Computed values

the reactant complex of the gas-phase protolysis MgCp2 + N2H4 → Mg(NH2NH)Cp + CpH, singlet by ωB97X-D3(BJ) → Mg-C distance (bond that the reaction breaks) 2.36 Å, Mg-C Mayer bond order (bond that the reaction breaks) 1.16, H-N distance (bond that the reaction breaks) 1.01 Å, H-N Mayer bond order (bond that the reaction breaks) 0.97, Mg-N distance (bond that the reaction forms) 2.21 Å, Mg-N Mayer bond order (bond that the reaction forms) 0.37